{"formula": "Hf2Nb2S7Te", "sg": "Cm, monoclinic", "case": "nitrogen on the sulfur site (N_S) (site 2 of 7), on 1 of 14 sublattice sites", "xc": "r2SCAN+D3(BJ)-ATM+SOC", "density of states within about 0.4 eV of the Fermi level [states/eV per atom]": 0.384}